thortveitite-type manganese(II) pyroarsenate (110), 15.7 Å thick film
functional: HLE17
remark: not the ground state
ionisation energy: 8.11 eV

Cd₅S₃Te₂ (100) (space group Imm2, #44), 6.5 Å thick film
functional: HSE06
ionisation energy: 6.16 eV

MnTeMoO₆, neutral molybdenum vacancy (V(Mo)) in a sheet, 36-site supercell
functional: r²SCAN+rVV10
remark: doubtful
ionisation energy: 5.84 eV

ZnTe (space group P42/mnm), (100) surface, 11.1 Å film
functional: vdW-DF2
ionisation energy: 5.53 eV
experiment: ZnTe (phase not stated): ionisation energy 5.76 eV (photothreshold)